orthorhombic MnFe5Ni4 (No. 47) by SevenNet-0 (machine-learned potential) -> formation enthalpy -0.03 eV per atom
tetragonal PdNi4Cu4 (No. 139) by MACE-MPA-0 (machine-learned potential) -> formation enthalpy 0.00 eV per atom